{"formula": "tetragonal Li-La-Bi compound LiLaBi2", "sg": "P4/nmm, #129", "xc": "r²SCAN+rVV10", "formation energy per atom [eV atom⁻¹]": -0.9}
{"formula": "monoclinic PdBrF", "sg": "P2_1, #4", "xc": "HSE06", "calculated band gap [eV]": 2.0}
{"formula": "Sr2CdN2", "sg": "I4/mmm", "xc": "r²SCAN+rVV10", "formation energy per atom [eV atom⁻¹]": -0.6}
{"formula": "orthorhombic barium platinum boride BaPt2B2", "sg": "Cmcm, #63", "xc": "r²SCAN", "formation energy per atom [eV atom⁻¹]": -0.6}
{"formula": "tetragonal zinc beryllium sulfide ZnBeS2", "sg": "I-42d, #122", "case": "temperature: 300, bands: hse06, carriers: holes, doping: 19", "xc": "strained cells' levels (r²SCAN, without spin-orbit coupling)", "deformation potential E_def of the valence band [eV]": 1.4}
{"formula": "cubic lutetium rhodium boride LuRh3B", "sg": "Pm-3m, #221", "xc": "r²SCAN+rVV10", "formation energy per atom [eV atom⁻¹]": -0.9}
{"formula": "tetragonal lanthanum nickel antimonide LaNi2Sb2", "sg": "P4/nmm, #129", "xc": "PBEsol", "total magnetic moment per atom [μB per atom]": 0.0}
{"formula": "orthorhombic NiSi3P3", "sg": "Imm2, #44", "xc": "PBEsol, at 300 K with vibrations", "PBEsol volume at 300 K including vibrational effects [A^3/atom]": 17.53}